## S$_{5}$SeTiZr$_{2}$ in No. 8, -0.75% biaxial strain in the (001) plane
rev-vdW-DF2 results
median optical transition energy: 2.332 eV
strain-induced change in total energy: 0.770 meV per atom
⟨σ$_{∥}$⟩ (tension positive): -0.646 GPa

## Co$_{2}$IrNb$_{2}$Ru$_{3}$ in No. 25
SevenNet-0 (machine-learned potential) results
formation energy per atom: -0.18 eV/atom

## MoO$_{12}$Sc$_{6}$ in No. 148
hybrid DFT (HSE06) results
calculated direct gap E$_{g}$,dir: 3.904 eV

## B2 RuAl in Pm-3m, +1.6% biaxial strain in the (110) plane
DFT (PBEsol) results
D(E) averaged from about 0.2 eV below to about 0.2 eV above E$_{F}$: 0.796 states/eV per atom
mean magnitude of the group velocity on the Fermi surface: 5.534 10⁵ m/s
strain-induced change in total energy: 8.699 meV per atom
⟨σ$_{∥}$⟩ (tension positive): 6.377 GPa

## Al$_{4}$HfIr$_{5}$ in No. 123, +2.25% uniaxial strain along [001]
M06-SX results
calculated band gap: 0.00 eV

## Ge$_{5}$SSe$_{3}$Te in No. 107
MACE-MPA-0 (machine-learned potential) results
remark: without LO-TO splitting
highest-frequency Γ mode without LO–TO splitting: 240 cm⁻¹

## manganese diselenide in No. 164, spins 120° spiral
DFT-LDA results
remark: doubtful
energy difference ΔE with respect to the FM-initialised solution: 15.58 meV per Mn atom

## Mg$_{4}$SSe$_{3}$ in No. 25
DFT (r2SCAN) results
average volume per atom: 25.3 Å³ per atom

## KNaRbSb in No. 164
DFT (PBEsol) results
Debye characteristic temperature from elastic data: 174.4 K

## TlRbK2Cl4 in P2/m
hybrid DFT (HSE06) results
formation energy per atom: -1.81 eV/atom

## Zr6GaP2 in P-62m
DFT-LDA results
calculated band gap: 0.00 eV

## Ga7P2Bi4Sb in R3m
hybrid DFT (HSE06) results
remark: doubtful
calculated direct gap E$_{g}$,dir: 0.252 eV

## As$_{4}$Ir$_{4}$SeTe$_{3}$ in No. 146
DFT (PBEsol) results
calculated band gap: 0.76 eV

## murdochite-type Mg$_{6}$MnO$_{8}$, +1% uniaxial strain along [001]
DFT (r2SCAN) results
total magnetic moment per atom: 0.20 μ_B/atom

## TaMoCo in I4mm
DFT (PBEsol) results
D(E) averaged from about 0.2 eV below to about 0.2 eV above E$_{F}$: 1.276 states/eV per atom
mean magnitude of the group velocity on the Fermi surface: 2.758 10⁵ m/s
near-E$_{F}$ spin polarization: -4.25 %
shear modulus (VRH average): 46.81 GPa
aggregate Young's modulus Y (VRH): 131.4 GPa
maximum spin magnetic moment on a single atom: 1.113 μB

## AlCo$_{2}$Ge in No. 225
DFT (r2SCAN) results
formation energy per atom: -0.31 eV/atom

## GdPdAl in Pnma
DFT (PBEsol) results
bulk modulus B$_{0}$: 101 GPa

## Np$_{2}$Rh$_{2}$Zn in No. 127
PBEsol+SOC results
D(E) averaged from about 0.2 eV below to about 0.2 eV above E$_{F}$: 2.133 states/eV per atom
maximum spin magnetic moment on a single atom: 2.879 μB
largest magnitude of the atomic orbital moment μ$_{L}$: 2.515 μB

## AgLa$_{2}$Si in No. 225
hybrid DFT (HSE06) results
remark: doubtful: differences from other cells or methods may come from unequal k-meshes, smearings or other settings
shear modulus (VRH average): 25.95 GPa
aggregate Young's modulus Y (VRH): 68.22 GPa
elastic constant C$_{11}$: 90.35 GPa
elastic constant C$_{12}$: 46.83 GPa
elastic constant C$_{44}$: 29.19 GPa

## CrPd2 in Fmmm
rMGGAC results
total magnetic moment per atom: 0.00 μ_B/atom

## C12H10CuN12 in P-1
DFT (r2SCAN) results
total magnetic moment per atom: 0.03 μ_B/atom

## BeHgN$_{4}$Si$_{2}$ in No. 21
hybrid DFT (HSE06) results
calculated band gap: 0.00 eV

## Fe2PtPd in Pmmm
EAM (force field) results
shear modulus (VRH average): 57.69 GPa
aggregate Young's modulus Y (VRH): 156.9 GPa
Poisson's ratio (Hill): 0.360
aggregate compressional wave velocity V$_{P}$: 4.475 km s⁻¹
polycrystalline transverse sound velocity: 2.091 km s⁻¹
Debye characteristic temperature from elastic data: 298.1 K

## SeTeZr in No. 24, +1% uniaxial strain along [010]
rMGGAC results
median optical transition energy: 4.223 eV